[HSE06] 4H-carborundum, hydrogen-vacancy pair (H_{i}–V_{Si}), 4H polytype, charge 0, spin 3/2, on the hexagonal site of Si, about C3v symmetry, nucleus: C with 1 H at 1.11 Å and 3 Si at 1.87 Å, 3.34 Å from the atom with the most spin (remark: a state with opposed spins is lower; not HSE06's ground state): A_iso(¹³C) = 6.99 MHz, axial component b of the carbon-13 hyperfine tensor (A∥ = a + 2b) = 1.64 MHz, ∫(ρ↑ − ρ↓) dV over the atom's Voronoi cell = 0.040 electrons, s-orbital spin population in the atom's PAW sphere = 0.004 electrons, atomic p spin population ρ_p (PAW sphere) = 0.030 electrons
[HSE06] diamond (carbon), nitrogen-vacancy (NV) center (V_{C}–N_{C}), charge -1, spin 1, about C3v symmetry, nucleus: C with 3 C at 1.49 to 1.50 Å, with the most spin, mean of 3 alike: A_iso(¹³C) = 137 MHz, axial component b of the carbon-13 hyperfine tensor (A∥ = a + 2b) = 27.8 MHz, ∫(ρ↑ − ρ↓) dV over the atom's Voronoi cell = 0.522 electrons, s-orbital spin population in the atom's PAW sphere = 0.047 electrons, atomic p spin population ρ_p (PAW sphere) = 0.306 electrons